Calculated properties

* CdNiCl4 (space group C2/m), +1.2% uniaxial strain along [010]: DFT (LDA) net magnetization 0.33 μ_B/atom
* tetragonal Fe3SeTe2 (space group P4mm, #99), [100] axis strained by +3%, remaining dimensions unchanged: PBE+D3(BJ) net magnetization 0.98 μ_B/atom